oxygen vacancy in low-density amorphous InGaZnO<sub>4</sub> (4.75 g/cm³), S5 (168-atom structural model); r2SCAN (remark: a learned potential made the glass; not checked against measurements; corrected for the glass's own relaxation); percolation barrier for migration, referenced to the deepest site, charge +2 1.26 eV